Computed values

Within r²SCAN, an H atom (of a hydroxyl; nearest O at 1.009 and 1.58 Å; its O has Ga at 1.85 Å (which has 4 O), In at 2.40 Å (5 O), In at 2.46 Å (5 O)) at interstitial H (charge -1; as a hydroxyl; nearest metals Ga at 2.4 Å, Zn at 2.5 Å, In at 2.5 Å, Zn at 3.0 Å and In at 3.0 Å) in low-density a-InGaZnO4 model with ρ = 4.75 g·cm⁻³ (remark: such values missed their lab check, which had only other elements; a learned potential made the glass; it may ionize in a larger cell; metals trap two of the electrons, and in HSE06 such forms are almost never as stable as charge +1) is found to have a quadrupole coupling C_Q of ²H of 0.170 MHz and a field-gradient asymmetry η of 0.07. Within optB88-vdW//rev-vdW-DF2, the reaction CH3O* → CH3* + O* on Ni-terminated δ-Ni2Si(100) (axes b < a < c) (remark: the same calculation in rev-vdW-DF2 missed its lab check) is found to have an activation barrier from the adsorbed reactant of 1.41 eV. Within r2SCAN + a Boltzmann size-effect model, hcp elemental ruthenium in P63/mmc ((10-11)-oriented single crystal, current in the (10-11) plane at 90° to [-12-10], completely diffuse boundary scattering at the surfaces) (remark: not checked against measurements) is found to have a square-wire resistivity at 295 K (5 nm wide) of 14.1 μΩ cm, a square-wire resistivity at 295 K (10 nm wide) of 9.95 μΩ cm and a square-wire resistivity at 295 K (20 nm wide) of 7.85 μΩ cm. Within transition-state theory on CCSD(T)//PBE0-D3(BJ), the gas-phase reaction MoHCl4 → MoCl3 + HCl (remark: not checked against measurements; the program warned about an electronic state; the products need a change of spin) is found to have a log10 of the high-pressure rate constant in s⁻¹ (200 °C) of 1.8, a log10 of the high-pressure rate constant in s⁻¹ (300 °C) of 4.0 and a log10 of the high-pressure rate constant in s⁻¹ (400 °C) of 5.5.